Calculations on GaTaW8Se3S15 in P-3m1, #164 with r2SCAN, for its lowest face yield a surface energy of 0.03 J m⁻² and an E_vac − E_VBM for this surface of 5.40 eV.
Calculations on a (212) slab of Ti-Re-Os-Pd compound Ti4Re2OsPd in P4/mmm, #123 with r2SCAN yield an E_surf of 2.96 J m⁻².
With RPBE, we obtain for a (001) slab of Cu6GaGe (copper gallium germanide) in Pmm2, #25 (slab: large) a H adsorption energy (RPBE) of -0.10 eV, a S adsorption energy (RPBE) of -0.78 eV and a RPBE adsorption energy difference E_ads(H) − E_ads(S) of 0.68 eV.
With r2SCAN, we obtain for the Sr-Os-Al compound SrOsAl4 in Pmma, #51 a theoretical density of 5.28 g/cm3, an energy relative to competing phases of 81 meV/atom, a cohesive energy Ec of 4.43 eV atom⁻¹ and a DOS(EF) of 0.47 per eV per atom.
With r2SCAN, we obtain for PtTh2N2 in P-3m1 a magnetic moment of 0.00 Bohr magnetons per atom.
Calculations on L12 Ni3Sn with r2SCAN yield a ΔHf of -0.13 eV atom⁻¹. As measured, Ni3Sn (LT, P63/mmc) has a formation enthalpy of -99.6 kJ/mol (298 K, nominal composition Ni0.74Sn0.26, tin solution calorimetry).
Calculations on Ni2AlSe4 (nickel aluminum selenide) in R-3m, #166 with r2SCAN+rVV10 yield a theoretical density of 5.47 g/cm3 and a cohesive energy Ec of 4.04 eV atom⁻¹.
Calculations on GdTiNbO6 (gadolinium titanium niobium oxide) in Pna2_1, #33 with r2SCAN yield a theoretical density of 6.07 g/cm3 and a cohesive energy Ec of 6.96 eV atom⁻¹.
Calculations on Sm4Re3Al5 in C2221 with PBEsol yield a ΔHf of -0.33 eV atom⁻¹.
With r2SCAN, we obtain for DyIn3O6 (dysprosium indium oxide) in Ibca, #73 (remark: 4f moments left out) a magnetic moment of 0.00 Bohr magnetons per atom.
With r2SCAN, we obtain for a (010) slab of SrLaAlO4 (strontium lanthanum aluminum oxide) in Cmcm, #63 a valence band maximum below the vacuum level of 4.15 eV.
With r2SCAN, we obtain for the Zr-Pd-Cu-Au compound Zr5Pd5Cu2Au8 in P2/c, #13 a ΔHf of -0.61 eV atom⁻¹.
With r2SCAN, we obtain for a (100) slab of Co2Ge3 (cobalt germanide) in C2/c, #15 an E_surf of 1.20 J m⁻².
With r2SCAN, we obtain for LiSr2Si3 (lithium strontium silicide) in Fddd, #70 a G of 38 GPa and an elastic modulus (E) of 90 GPa.
With r2SCAN+rVV10, we obtain for VMnP in P-62m a maximum atomic magnetic moment μ_max of 2.40 μ_B, a magnetization of 0.23 T, an absolute spin polarisation at the Fermi level of 9 % and a ferromagnetic stabilization energy relative to the lowest competing magnetic order of -145 meV per magnetic atom.
Calculations on BiPd2RhTe2 (bismuth palladium rhodium telluride) in Pnma, #62 with PBEsol yield a theoretical density of 10.33 g/cm3, an energy relative to competing phases of 55 meV/atom and a DOS(EF) of 0.60 per eV per atom.